At the DFT-HSE06 level, a Zr–Ge defect pair (Zr_Al–Ge_Al) in 2H-AlN (charge +1, spin 1/2, about Cs symmetry, nucleus: N with 3 Al at 1.84 to 1.88 Å and 1 Zr at 2.14 Å, 2.14 Å from the atom with the most spin) (remark: this charge is never the stable one) shows a ¹⁴N HFC principal value Aii (lowest in magnitude) of -1.32 MHz, a ¹⁴N HFC principal value Aii (second largest in magnitude) of -1.57 MHz, an A(¹⁴N) principal value (largest in magnitude) of 4.69 MHz and a core contribution to A_iso(¹⁴N) of -1.09 MHz.